* a free-standing (101) film of 8 cation layers cut from polar orthorhombic (Pca21) ZrO2, polar axis c, with 3 × (O replaced by NH) on each face per 37 Å² cell, faces named by its polarization as cut: r2SCAN on r2SCAN+rVV10 geometries (remark: not checked against measurements; the film left that phase as it relaxed, and what it became depends on the search) excess energy per surface area (mean of both faces, relative to the crystal and free NH3 and H2O at 0 K) 3.010 J/m², energy relative to the bulk monoclinic (P21/c) phase and free NH3 and H2O at 0 K 920.7 meV per cation, energy change from the bare film (per O replaced by NH, taking up NH3 and giving off H2O, negative if favorable) 0.855 eV
* free-standing Hf$_{0.5}$Zr$_{0.5}$O$_2$ slab (parent phase: tetragonal P42/nmc, orientation: (112), cation layers: 5), indices based on a 3.6 × 3.6 × 5.2 Å unit cell, layered Hf/Zr ordering, bare surfaces: HSE06 on r2SCAN+rVV10 geometries (remark: not checked against measurements; the film left that phase as it relaxed, and what it became depends on the search) excess energy per surface area (mean of both faces, relative to the crystal) 1.525 J/m², energy relative to the bulk monoclinic (P21/c) phase 822.8 meV per cation, magnitude of the difference between its faces' vacuum levels 0.00 eV
* free-standing HfO$_2$ slab (parent phase: polar orthorhombic Pca21, orientation: (101), cation layers: 8), polar axis ∥ c, surface O-to-F exchange (2 F per O) at a coverage of 3 exchanged O per 36 Å² on each face: LDA on r2SCAN+rVV10 geometries (remark: not checked against measurements; includes the effect of the field from its faces' net charge; it may have no barrier to the lower form; only metastable) excess energy per surface area (mean of both faces, relative to the crystal and free HF and H2O at 0 K) -0.721 J/m², energy relative to the bulk monoclinic (P21/c) phase and free HF and H2O at 0 K -156.1 meV per cation, energy change from the bare film (per O replaced by 2 F, taking up HF and giving off H2O, negative if favorable) -2.216 eV